Simulation summary

Sn9Pb3O16 (space group C222) by r2SCAN → volume 18 Å³ per atom
orthorhombic C<sub>6</sub>Ta<sub>5</sub>Ti (space group Pmmm) by PBE → density of states within about 0.4 eV of the Fermi level 0.312 states/eV per atom
SnSi5C6 (space group P3m1) by r2SCAN → hole mass (harmonic mean over directions) 0.603 m_e, shear modulus (Hill average) 169.6 GPa, Young's modulus (Hill average) 399.3 GPa, elastic constant C11 449.6 GPa, elastic constant C12 102.0 GPa
hexagonal Co<sub>6</sub>MoTi (space group P-6m2) by MACE-MPA-0 (machine-learned potential) → volume 12 Å³ per atom
Hf2Zr3O10 (space group R-3m) by PBE → formation energy -3.4 eV per atom
orthorhombic Hf<sub>2</sub>O<sub>8</sub>SiSn (space group Pmmm) by PBE0@PBE → calculated smallest direct gap 4.638 eV
MgTiO3 (space group Pm-3m) by PBE → calculated smallest direct gap 2.157 eV; vs lab value: MgTiO3 (R-3): band gap = 3.7 eV (298 K)
tetragonal CoMnPd<sub>3</sub>Pt<sub>3</sub> (space group P-4m2), -3.6% uniaxial strain along [001] by revTPSS → magnetic moment 0.9 μB per atom
trigonal CGe<sub>2</sub>NbPb<sub>2</sub> (space group P3m1) by PET-OMat-S (machine-learned potential) (remark: without LO-TO splitting) → highest zone-center phonon 726 cm⁻¹
Ca2AgGa (space group Amm2) by PET-MAD-S 1.6 (machine-learned potential) → formation energy -0.4 eV per atom
tetragonal NiPTi<sub>4</sub> (space group P4/mcc), -1.5% biaxial strain in the (100) plane by PBEsol (remark: doubtful) → strain normal to the (100) plane 1.734 %
AlScSi2O7 (space group C2) by PBE (remark: without LO-TO splitting) → highest zone-center phonon 1047 cm⁻¹
tetragonal Si<sub>2</sub>Zr (space group I4/mmm) by PBE+SOC (remark: without LO-TO splitting) → highest zone-center phonon 278 cm⁻¹
cubic Al<sub>3</sub>InP<sub>4</sub> (space group P-43m), -1% uniaxial strain along [001] by PET-OMAD-S (machine-learned potential) → lowest optical phonon at the zone centre (negative if imaginary) 82.44 cm⁻¹
triclinic Al<sub>2</sub>Ge<sub>4</sub>O<sub>11</sub> (space group P-1), +1% uniaxial strain along [010] by HSE06@PBE → calculated band gap 4.2 eV
trigonal Cl<sub>6</sub>GaLiPd (space group P-31c) by MS2 → density of states within about 0.4 eV of the Fermi level 0.490 states/eV per atom
MgZnSi2N4 (space group P21), -3% uniaxial strain along [001] by LDA → electron effective mass 0.36 electron masses
MoSe<sub>2</sub>, ultrathin sheet, +2.4% uniaxial strain in its plane, at right angles to a shortest lattice vector, other dimensions held by PBEsol → ionization energy 5.4 eV
tetragonal PtS, +1.5% biaxial strain in the (001) plane by PBE (remark: without LO-TO splitting) → highest zone-center phonon 450 cm⁻¹
Fe2Co3Ni3 (space group P4mm) by EAM (force field) → shear modulus (Hill average) 60.43 GPa, Young's modulus (Hill average) 161.1 GPa, elastic constant C11 193.8 GPa, elastic constant C12 143.9 GPa, elastic constant C13 143.4 GPa, elastic constant C33 193.1 GPa
monoclinic Al<sub>3</sub>GaN<sub>4</sub> (space group Pm) by PBEsol (remark: without LO-TO splitting) → highest zone-center phonon 725 cm⁻¹
cubic Br<sub>3</sub>CsSn (space group Pm-3m), -2% uniaxial strain along [110] by PBE → density 3.974 g/cm³, mean distance to the nearest neighbour 3.178 Å, shortest distance from Cs to its first shell of neighbours 4.096 Å, longest distance from Cs to its first shell of neighbours 4.235 Å, mean transverse strain 0.729 %
ScBi2AlO6 (space group P-6m2) by r2SCAN → calculated smallest direct gap 2.033 eV
defect chalcopyrite In<sub>2</sub>Te<sub>4</sub>Zn, -1% biaxial strain in the (001) plane by PET-OMAD-S (machine-learned potential) → volume 32 Å³ per atom